{"compound": "bilayer of MoSSe (S-Mo-Se from the bottom) on MoSe2 midway between AbA BcB and AbA CaC stacking", "system": "stacking order: bottom → top, anions: uppercase, in-plane lattices: strained to match", "method": "HSE06-D3(BJ) on r2SCAN+rVV10 geometries", "remark": "not checked against measurements", "electrostatic potential step (vacuum above minus below) [mV]": 713.0}
{"compound": "bilayer of WSSe (S-W-Se from the bottom) on MoSSe (S-Mo-Se from the bottom) in AbA AbA stacking", "system": "stacking order: bottom → top, anions: uppercase, in-plane lattices: strained to match", "method": "rev-vdW-DF2", "remark": "not checked against measurements", "electrostatic potential step (vacuum above minus below) [mV]": 1427.0}
{"compound": "AbA BcB-stacked WSe2 bilayer at 0° twist", "system": "under -1% biaxial strain, stacking listed bottom to top, anions in uppercase", "method": "HSE06-D3(BJ) on r2SCAN+rVV10 geometries", "remark": "not checked against measurements", "electrostatic potential step (vacuum above minus below) [mV]": -40.5}
{"compound": "a parallel bilayer of H-MoTe2 in AbA BcB stacking", "system": "under a vertical pressure of 0.5 GPa, sites lettered from the bottom, anions in capitals", "method": "rev-vdW-DF2", "remark": "not checked against measurements", "electrostatic potential step (vacuum above minus below) [mV]": -66.0, "interlayer shear mode of rigid layers [cm-1]": 17.8, "interlayer breathing mode of rigid layers [cm-1]": 27.4, "splitting of the top two valence bands at K [meV]": 78, "mean electrostatic potential at the upper layer's atoms minus the lower's [mV]": -62.0}